Computed values

Calculations on the densely packed, square-faceted A step on the (111) facet of Pt in Fm-3m, cubic (obtained from the unreconstructed stepped (335) surface with single-layer steps and 8.8 Å terraces) with RPBE on rescaled PBEsol geometries (remark: such dipoles came out smaller than the few measured ones) yield a step dipole moment per period (positive if it lowers the work function) of 0.087 D.
With PBEsol, we obtain for the open step along [11-2] on the N-ended (111) surface of TiN in Fm-3m (unreconstructed, one layer high, from the vicinal (243) surface with terraces 8.9 Å wide, second lowest-energy edge termination in PBEsol at midway chemical potentials, whose least coordinated atom is N with 2 neighbours, stoichiometric) (remark: such dipoles came out smaller than the few measured ones) a step dipole moment per period (positive if it lowers the work function) of 0.728 D.
Calculations on the step along [3-31] on the (110) surface of WSi2 (C11b structure, unreconstructed, one layer high, from the vicinal (5 4 -3) surface with terraces 10.2 Å wide) with r2SCAN+rVV10 on rescaled PBEsol geometries (remark: rough, as it depends on the slab's thickness; such dipoles came out smaller than the few measured ones) yield a step dipole moment per period (positive if it lowers the work function) of -0.069 D.